Simulation summary

amorphous InGaZnO4, O atom (bonded to 1 Ga and 2 Zn; 2.90 Å from the defect) at an O vacancy holding one H (charge -1; as H on metal; the missing O was bonded to 2 Ga and 1 Zn; nearest metals Zn at 1.6 Å, Ga at 1.8 Å, Ga at 1.9 Å, Zn at 3.2 Å and In at 3.3 Å)
functional: HSE06 on r2SCAN geometries
remark: such values missed their lab check; a learned potential made the glass; it may ionize in a larger cell; metals trap two of the electrons, and in HSE06 such forms are almost never as stable as charge +1
¹⁷O quadrupole coupling C_Q (eQV_zz/h): 3.98 MHz